{"formula": "amorphous HfO2 with 6.7 F per nm²", "case": "surface Hf atom (bonded to 3 O and 3 F, and to Cl of the adsorbate; 2.7 Å below the adsorbate-free surface's top heavy atom) beside intact adsorbed AlCl3, coverage 0.84 per nm²", "xc": "r2SCAN ΔSCF on r2SCAN+rVV10 geometries", "remark": "its lab check passed, but had no case like this; one small patch, and a learned potential made the glass; the surface is metastable, as it has a lower form; its calibration, in a metal, may not carry over; less sure for a transition metal in a compound", "E_B(Hf 4f7/2) (adsorbate-free surface E_vac = 0, calibrated to one experimental line) [eV]": 22.68}